DFT results

Q: What does r2SCAN meta-GGA give for CsTlO2 (C2/c) (remark: without LO-TO splitting)?
A: The highest-frequency Γ mode without LO–TO splitting is 585 1/cm.

Q: What does r2SCAN meta-GGA give for NbO(PO₄) (P4₂/mbc) (remark: without LO-TO splitting)?
A: The highest-frequency Γ mode without LO–TO splitting is 1230 1/cm.

Q: What does r2SCAN meta-GGA give for gold beryllium silicide (Au₂Be₂Si) (I4/mmm)?
A: The heat of formation is 0.11 eV atom⁻¹.

Q: What does the Bethe-Salpeter equation (on r²SCAN's bands) give for tetragonal SiS2 (I-42d) (gap: HSE06)?
A: The lowest singlet exciton binding energy from the Bethe–Salpeter equation is 0.209 eV.

Task: estimate the r2SCAN meta-GGA result for potassium oxide (K₂O) (Pnma).
Answer: net spin moment 0.00 μB per atom

Task: estimate the r²SCAN+U result for NiF2 (R-3m).
Answer: heat of formation -2.21 eV atom⁻¹
When NiF2 (P42/mnm) is measured, the formation enthalpy is -157.5 kcal/mol (298 K).

Q: What does HSE06 hybrid DFT give for Li₂CN₂ (I4/mmm)?
A: The theoretical minimum direct band gap is 4.92 eV.

Task: estimate the r²SCAN with independent particles and r²SCAN's gap, at long wavelengths result for RaTeI (P4bm) (gap: own, wavelength: 589, thickness: 500).
Answer: long-wavelength refractive index (IPA) 2.75 and long-wavelength birefringence in the independent-particle approximation 0.732

Q: What does r²SCAN+rVV10 give for NbO2(ClO2) (P21)?
A: The crystallographic density D_x is 3.72 g cm⁻³, the formation energy ΔE_cp relative to the most competing phases is 223 meV per atom and the cohesive energy (E_coh) is 4.79 eV atom⁻¹.

Task: estimate the r²SCAN+rVV10 result for SrLu₂Po₄ (P2/m).
Answer: effective mass of electrons 0.36 m_0

Q: What does r²SCAN, for the best-conducting or the mean polarisation give for the Mg-Pd compound Mg₃Pd (Fm3̄m) (remark: above a zero of ε1 at 1.91 eV that is too damped to count)?
A: The energy of the lowest-lying plasmon mode for the most conducting or the mean polarization is 12.04 eV.

Task: estimate the r²SCAN+rVV10 result for CsSrPSe₄ (Pnma).
Answer: net spin moment 0.00 μB per atom

Q: What does r2SCAN meta-GGA give for the Tm-Ir-Hg-Cd compound Tm₄IrHg₂Cd (P4/mmm) (remark: 4f moments left out)?
A: The net spin moment is 0.00 μB per atom.

Q: What does r²SCAN+rVV10 give for barium rhenium nitride (Ba₃ReN₃) (P6₃/m)?
A: The crystallographic density D_x is 6.50 g cm⁻³, the cohesive energy (E_coh) is 5.03 eV atom⁻¹ and the N(E_F) is 0.57 per eV per atom.

Q: What does HSE06 hybrid DFT give for Li2CeIBr5 (Cm)?
A: The theoretical minimum direct band gap is 2.20 eV.

Task: estimate the GGA-PBEsol result for YIrC2 (Amm2).
Answer: logarithmically averaged phonon energy ħω_log 23.1 meV, λ_L (clean limit) 72 nm, intrinsic coherence length ξ_0 1248 nm and product λ⟨ω²⟩ of EPC constant and mean square phonon frequency 634 meV²